Task: estimate the RPBE result for Ru diffusing along the (101̄1) grain boundary with symmetric tilt about [12̄10] in hexagonal close-packed Ru (remark: the same calculation in r2SCAN missed its lab check).
Answer: V_Ru formation energy 1.87 eV and E_f(Ru_i) 5.16 eV